DFT results

Compound, Symmetry, Theory, Elastic tensor component C33 [GPa], Elastic tensor component C44 [GPa], Elastic tensor component C66 [GPa]
BaSO4, "Pnma, orthorhombic", DFT-r2SCAN, 110, 6.9, 24.9